Computed values

* Al1 Fe6 Ge1 (space group #187), (11-20) slab: DFT-r2SCAN surface energy 2.0 J/m^2
* Ca3 Cd1 Mg1 O5 (space group #8): a search for surface states (r²SCAN) (remark: may differ on a face or cut of like energy) calculated surface Eg with a semi-local functional 2.91 eV
* Gd2O3 (gadolinium sesquioxide) (space group #167): DFT-r2SCAN net spin moment 0.0 Bohr magnetons per atom
* Bi1 Ge1 La1 Ni1 O6 (space group #146): r²SCAN+U ρ 8.08 g/cm³, decomposition energy ΔEd (compound minus competing phases) 46 meV/atom
* B6 N20 Sr21 (space group #3): DFT-r2SCAN bulk modulus B0 62 GPa
* TlSr2Cl5 (space group P21/c): r²SCAN+rVV10 ρ 4.24 g/cm³, decomposition energy ΔEd (compound minus competing phases) -9 meV/atom, cohesive energy 4.11 eV per atom
* Hf4Nb2Pt6In4SnSb (space group C2): DFT-r2SCAN decomposition energy ΔEd (compound minus competing phases) 24 meV/atom, density of states at the Fermi level 0.70 per eV per atom
* Bi1 Ti2 (space group #142): DFT-r2SCAN net spin moment 0.0 Bohr magnetons per atom
* Mn1 Rb1 Te3 Y1 (space group #63): r²SCAN+rVV10 ρ 4.94 g/cm³, decomposition energy ΔEd (compound minus competing phases) -15 meV/atom, cohesive energy 4.00 eV per atom
* Cu1 K3 Te2 (space group #167), copper-site nickel: r²SCAN, against HSE06's band edges donor level below the CBM 2.28 eV, EA − EV of the dopant 2.47 eV, deepest defect level measured from the nearest band edge 0.57 eV
* Ag2 Pt1 (space group #63), (010) slab: r²SCAN+rVV10 surface energy 1.7 J/m^2
* F6 Pd1 Ti1 (space group #148): DFT-r2SCAN formation energy from the elements -2.8 eV per atom
* Mo2P (dimolybdenum phosphide) (space group #62): DFT-r2SCAN bulk modulus B0 239 GPa
* KZr3O2N2 (space group P-3m1), (0001) surface: DFT-r2SCAN electron work function 2.5 eV
* Ba4Ga2HfTeO12 (space group C2/m): DFT-r2SCAN ρ 7.27 g/cm³, decomposition energy ΔEd (compound minus competing phases) 23 meV/atom, cohesive energy 5.49 eV per atom
* Cs2UO4 (space group Pnma), (001) surface: r²SCAN+rVV10 ionisation energy 2.7 eV